A surface Cu atom (bonded to 9 Cu, and to Cl of the adsorbate; level with the adsorbate-free surface's top heavy atom; one of 6 alike) beside the adsorbed product of the step WCl4* → WCl3* + Cl* (earlier: WCl5 dissociates at its bond to Cl) on bare Cu(111) slab (θ = 1.14 nm⁻²) was studied in RPBE ΔSCF on r2SCAN+rVV10 geometries (remark: its lab check passed, but had no case like this; the product may have lower forms), where its core-level Cu 2p3/2 binding energy (from the Fermi level, calibrated to one measured line) equals 932.58 eV and its core-level Cu 2p3/2 binding-energy shift (relative to the substrate's own line) equals -0.23 eV.

Within HSE06 ΔSCF on r2SCAN+rVV10 geometries, a surface Cu atom (bonded to 2 H and O, and to Si of the adsorbate; 0.3 Å below the adsorbate-free surface's top heavy atom) beside reacted SiH2(NEt2)2 (split into C8H21N2Si (on Cu and O) and H (on Cu)) on bare Cu$_2$O(111) surface (θ = 0.81 nm⁻²) (remark: its lab check passed, but had no case like this; another termination may be more stable; the surface is metastable, as it has a lower form; includes a rearrangement of the slab; its calibration, in a metal, may not carry over; other products may be lower; less sure for a transition metal in a compound) is found to have a core-level Cu 2p3/2 binding energy (from the vacuum level of the adsorbate-free surface, calibrated to one measured line) of 938.23 eV.